Al<sub>2</sub>SbAs (space group P-4m2, tetragonal), iron-for-aluminum substitution (Fe<sub>Al</sub>), chemically ordered alloy by r2SCAN+rVV10 → nearest-neighbour Fe–As distance, charge state 0 2.45 Å, Fe displacement from the ideal lattice site, charge state 0 0.09 Å, nearest-neighbour Fe–As distance, charge state -1 2.45 Å, Fe displacement from the ideal lattice site, charge state -1 0.11 Å